Simulation summary

| Crystal | Space group | System | Method | Remark | ²⁹Si isotropic hf coupling (Axx + Ayy + Azz)/3 [MHz] | b(²⁹Si) (A∥ = a + 2b) [MHz] |
|---|---|---|---|---|---|---|
| silicon-I | - | pair made of vanadium in an interstitial position and Au on a lattice site, charge +1, spin 1/2, about C2v symmetry, nucleus: Si with 4 Si at 2.36 to 2.37 Å, 7.07 Å from the atom with the most spin, mean of 2 alike | r²SCAN on HSE06 geometries | the ground state is unsure; may be spin-contaminated; the isotropic part lacks core polarization | 27.7 | 4.39 |
| 3C-SiC | F-43m | P on Si's site next to interstitial H, 3C polytype, charge +1, spin 1/2, about C3v symmetry, nucleus: Si with 4 C at 1.87 to 1.92 Å, 3.15 Å from the atom with the most spin, mean of 6 alike | r²SCAN on HSE06 geometries | this charge is never the stable one; the isotropic part lacks core polarization | -8.26 | -1.64 |
| α-quartz silicon dioxide | - | pair made of F in an interstitial position and Zr incorporated on the Si sublattice, charge 0, spin 1/2, about C1 symmetry, nucleus: Si with 4 O at 1.60 to 1.67 Å, 1.67 Å from the atom with the most spin | PBEsol on HSE06 geometries | the isotropic part lacks core polarization | 19.0 | -0.86 |
| hafnon (hafnium orthosilicate) | - | Fe incorporated on the Hf sublattice, charge -2, spin 2, about D2d symmetry, nucleus: Si with 4 O at 1.60 to 1.64 Å, 2.99 Å from the atom with the most spin, mean of 2 alike | PBEsol on HSE06 geometries | the isotropic part lacks core polarization | 0.50 | -0.54 |
| zircon-type ZrSiO4 | - | Zr vacancy defect, charge -1, spin 1/2, about C1 symmetry, nucleus: Si with 4 O at 1.63 Å, 3.47 Å from the atom with the most spin | DD-PBE0 on HSE06 geometries | this charge is never the stable one; the state is in doubt; the isotropic part lacks core polarization | 1.01 | -0.38 |
| zinc-blende SiGe | - | Co incorporated on the Si sublattice, an ordered alloy, charge -1, spin 1, about Cs symmetry, nucleus: Si with 4 Ge at 2.39 to 2.41 Å, 3.96 Å from the atom with the most spin | PBEsol on HSE06 geometries | the isotropic part lacks core polarization | -8.91 | -1.39 |
| h-BN | P63/mmc | O on N's site next to Si on B's site, at the measured lattice, charge -1, spin 1/2, about C1 symmetry, nucleus: Si with 2 N at 1.76 to 1.78 Å, part of the defect and with the most spin | PBEsol on HSE06 geometries | this charge is never the stable one; the isotropic part lacks core polarization | -192 | -62.1 |
| alpha-germanium | - | pair made of Si on a lattice site and S on a lattice site, at the measured lattice, charge +1, spin 1/2, about Cs symmetry, nucleus: Si with 1 S at 2.26 Å and 3 Ge at 2.39 to 2.43 Å, part of the defect, 4.2 Å from the atom with the most spin | PBEsol on HSE06 geometries | the isotropic part lacks core polarization | -6.54 | -3.55 |
| orthorhombic disilicon dinitride oxide | Cmc21, orthorhombic | vanadium incorporated on the Si sublattice, charge -1, spin 1, about C1 symmetry, nucleus: Si with 1 O at 1.64 Å and 3 N at 1.67 to 1.74 Å, 3.2 Å from the atom with the most spin | PBEsol on HSE06 geometries | the isotropic part lacks core polarization | -17.0 | -0.81 |
| beta-silicon nitride | - | Tc incorporated on the Si sublattice, charge 0, spin 1/2, about Cs symmetry, nucleus: Si with 4 N at 1.72 to 1.73 Å, 5.32 Å from the atom with the most spin, mean of 2 alike | r²SCAN on HSE06 geometries | the isotropic part lacks core polarization | -2.93 | -0.32 |
| baddeleyite-type hafnia | - | pair made of Si incorporated on the Hf sublattice and La incorporated on the Hf sublattice, charge 0, spin 1/2, about C1 symmetry, nucleus: Si with 5 O at 1.67 to 1.84 Å, part of the defect, 2.99 Å from the atom with the most spin | PBEsol on HSE06 geometries | a lower, rearranged state exists; the isotropic part lacks core polarization | 14.7 | -0.40 |
| wurtzite aluminum nitride | P63mc, hexagonal | pair made of a N vacancy defect and Si incorporated on the Al sublattice, charge +1, spin 1/2, about Cs symmetry, nucleus: Si with 3 N at 1.79 to 1.80 Å, part of the defect and with the most spin | DD-PBE0 on HSE06 geometries | the isotropic part lacks core polarization | -682 | -39.6 |